Calculated properties

At the r2SCAN level, the (111) surface plane of Mg₂VN₃ (C2/c, #15) (N-terminated, with Mg₂VN₂ beneath) shows a Δz of surface N (positive away from the slab center) of 0.03 angstrom.

According to r2SCAN, the (112̄1) surface plane of LuIr₃B₂ (P6/mmm, #191) (terminated by a half layer of Ir, with LuIr₂B₂ beneath) has a Δz of surface Ir (positive away from the slab center) of -0.56 angstrom.

According to r2SCAN, the (100) surface of CrCoSi (Pnma) (ending in Cr over Co) has a Δz of surface Cr (positive away from the slab center) of -0.12 angstrom.

According to r2SCAN+rVV10, the (001) surface plane of alpha-vanadium pentoxide (O-terminated, with V beneath) has a Δz of surface O (positive away from the slab center) of 0.04 angstrom.

At the r2SCAN level, the (101) surface plane of Nb₄CoSi (P4/mcc, #124) (terminated by 2 Nb, with CoSi beneath) shows a Δz of surface Nb (positive away from the slab center) of -0.19 angstrom.

According to r2SCAN, the (010) surface plane of Sr₂HoRuO₆ (P2₁/c, #14) (O-terminated, with O and Sr beneath) has a Δz of surface O (positive away from the slab center) of -0.35 angstrom.

According to r2SCAN+U, the (010) surface of SrMnO3 (C2221) (ending in half a plane of Sr2O2 over 2 O) has a Δz of surface Sr (positive away from the slab center) of -0.30 angstrom and a Δz of surface O (positive away from the slab center) of -0.20 angstrom.

At the r2SCAN+rVV10 level, the (100) surface plane of TlAgTe (Pnma, #62) (Te-terminated, with Ag beneath) shows a Δz of surface Te (positive away from the slab center) of 0.27 angstrom.